[HSE06 hybrid DFT] LaY3O6 in Ia-3: total magnetic moment per atom = 0.00 μB per atom